DFT results

hybrid DFT (HSE06) gives the Be_In-Be_In associate in zincblende indium phosphide (remark: the host may rearrange around Be_In–Be_In(0)) a transition level above valence band (0/-2) of 0.41 eV and a transition level below conduction band (0/-2) of 0.94 eV.
hybrid DFT (HSE06) gives Al_Mg in cubic HgMg3Te4 in P-43m, No. 215 a transition level above valence band (+1/0) of 1.96 eV and a transition level below conduction band (+1/0) of 0.03 eV.
r2SCAN+rVV10 gives the (011) facet of orthorhombic CuInSTe in I212121, No. 24 (terminated by half a layer of S over Cu, from the bulk band edges) an ionization energy of 5.12 eV.
DFT (r2SCAN) gives the (101) surface of CeRuB2 in Pnma (ending in Ru over 2 Ce) a tensile surface stress averaged over directions of 2.6 N/m.